Formula; Symmetry; System; Method; Calculated widest band gap in the vicinity of the Fermi level [eV]; Calculated energy separation between the highest filled and lowest empty states [eV]
tetragonal RbKMgCl4; I4mm, no. 107; antimony-on-magnesium substitution, 1 in 5; vdW-DF-cx; 2.000; 0.777